the transition state of the gas-phase reaction Si(CH3)3(NHSi(CH3)3) + Si(OH)(OSiH3)3 → Si(CH3)3(OSi(OSiH3)3) + Si(CH3)3(NH2), singlet path; second reactant: a molecular model of a lone silanol; surface modeled: silica
functional: ωB97X-D3(BJ)
abs(ν$_{imag}$): 152 cm⁻¹
Hirshfeld partial charge summed over the first reactant's atoms: 0.38 e

polar orthorhombic (Pca21) HfO2 with uncompensated vacancies on 1.56% of the O sites, clamped to the polar phase's (111) plane at +2% biaxial strain, in its own lowest orientation, Hf32O63 cell
functional: r²SCAN
remark: not checked against measurements
pseudocubic lattice parameter, shortest axis: 5.073 Å
intermediate edge length of the pseudocubic cell: 5.084 Å
longest edge of the pseudocubic cell: 5.292 Å